Computed values

formula, symmetry, theory, electronic contribution to the dielectric constant (r2SCAN)
triclinic Pb₂GaF₇, P1̄, "r²SCAN, on the structure from r²SCAN", 2.88